{"formula": "Sr2TeBr2", "sg": "R-3m", "case": "uniaxially strained by +2.25% along [0001]", "xc": "r2SCAN+D3(BJ)", "remark": "without LO-TO splitting", "ω_max(Γ) [cm⁻¹]": 162}